DFT results

When NaCl-type NdN is calculated with B3LYP, the formation energy is -1.49 eV per atom. As measured, NdN (Fm-3m) has a formation enthalpy of -327 kJ/mol (rock salt).
When K3Ta2AsSe11 in Cc, monoclinic is calculated with r2SCAN+D4, the formation energy is -0.84 eV per atom.